Simulation summary

With r2SCAN meta-GGA, we obtain for Ti4GaB6 (Pmmm) a bulk modulus of 208 GPa. Calculations on cubic magnesium vanadium oxide Mg₃VO₄ (Pm-3m, No. 221) with r²SCAN+U yield a bulk modulus of 172 GPa. Calculations on orthorhombic YOsAl intermetallic (Imma, No. 74) with r2SCAN meta-GGA yield a bulk modulus of 146 GPa. Calculations on orthorhombic calcium manganese nitride CaMnN₂ (Fdd2, No. 43) with r2SCAN meta-GGA yield a bulk modulus of 111 GPa. Calculations on tetragonal Co₃Ni₄Pt intermetallic (P4/mmm, No. 123) with DFT-LDA yield a bulk modulus of 263 GPa. With r2SCAN meta-GGA, we obtain for LaCoSn (P63/mmc) a bulk modulus of 63 GPa. With r²SCAN+rVV10, we obtain for tetragonal ordered CdTe₀.₂₅Se₀.₇₅ (P-4m2, No. 115) a bulk modulus of 51 GPa. With r²SCAN+U, we obtain for Mn2O3(OH) (Pm) a bulk modulus of 139 GPa. With r2SCAN meta-GGA, we obtain for hexagonal zinc zirconium nitride ZnZrN₂ (P6₃mc, No. 186) a bulk modulus of 193 GPa. With r2SCAN meta-GGA, we obtain for YAlB4 (Cmmm) a bulk modulus of 181 GPa. With r2SCAN meta-GGA, we obtain for hexagonal beryllium tungsten nitride BeWN₂ (P6₃mc, No. 186) a bulk modulus of 307 GPa. Calculations on tetragonal scandium palladium hydride Sc₅Pd₂H₆ (I4/mmm, No. 139) with r2SCAN meta-GGA yield a bulk modulus of 109 GPa. With r2SCAN meta-GGA, we obtain for orthorhombic magnesium niobium nitride Mg₂NbN₃ (Amm2, No. 38) a bulk modulus of 78 GPa. Calculations on tetragonal Cr₅B₂As (I4/mcm, No. 140) with r2SCAN meta-GGA yield a bulk modulus of 141 GPa. Calculations on tetragonal yttrium iron ruthenium carbide Y₂FeRuC₂ (P4₂/mcm, No. 132) with DFT (PBEsol) yield a bulk modulus of 149 GPa. Calculations on monoclinic MgB₂C₆ (P2₁/c, No. 14) with r2SCAN meta-GGA yield a bulk modulus of 155 GPa. Calculations on Fe2Rh3Be4Si (P4/mmm) with r2SCAN meta-GGA yield a bulk modulus of 187 GPa. With r2SCAN meta-GGA, we obtain for orthorhombic Rh₄SbTe₃ (Cmcm, No. 63) a bulk modulus of 139 GPa. With r2SCAN meta-GGA, we obtain for Ag2S (Cmcm) a bulk modulus of 36 GPa. With r²SCAN+rVV10, we obtain for perovskite LaRhO₃ a bulk modulus of 197 GPa. With DFT (PBEsol), we obtain for monoclinic calcium titanium vanadium nitride CaTi₂V₂N₅ (C2/m, No. 12) a bulk modulus of 240 GPa. Calculations on rhombohedral ScIn(BO₃)₂ (R-3, No. 148) with r2SCAN meta-GGA yield a bulk modulus of 175 GPa. With r2SCAN meta-GGA, we obtain for cubic TiFe₂Zn intermetallic (Fm-3m, No. 225) a bulk modulus of 123 GPa. With r2SCAN meta-GGA, we obtain for double perovskite LiLa₂TaO₆ a bulk modulus of 103 GPa. With r2SCAN meta-GGA, we obtain for monoclinic tantalum antimonide TaSb₂ (C2/m, No. 12) a bulk modulus of 109 GPa. Measurements on TaSb2 (C2/m) find a bulk modulus of 131.2 GPa (monoclinic, third-order Birch-Murnaghan fit, high-pressure synchrotron XRD). With DFT (PBEsol), we obtain for orthorhombic yttrium cobalt germanide YCoGe (Pnma, No. 62) a bulk modulus of 120 GPa. Calculations on cubic potassium tungsten oxide KWO₃ (Pm-3m, No. 221) with r2SCAN meta-GGA yield a bulk modulus of 226 GPa. Calculations on monoclinic barium scandium selenide BaSc₂Se₄ (P2/m, No. 10) with r2SCAN meta-GGA yield a bulk modulus of 46 GPa. Calculations on monoclinic Mn₂IrPtAlSi (P2₁/m, No. 11) with r2SCAN meta-GGA yield a bulk modulus of 137 GPa. Calculations on double perovskite Ba₂YNbO₆ with r2SCAN meta-GGA yield a bulk modulus of 148 GPa. With r²SCAN+U, we obtain for rhombohedral aluminum molybdenum oxide AlMo₃O₆ (R-3, No. 148) a bulk modulus of 205 GPa. Calculations on cubic lithium beryllium iodide Li₆BeI₈ (Fm-3m, No. 225) with r2SCAN meta-GGA yield a bulk modulus of 19 GPa.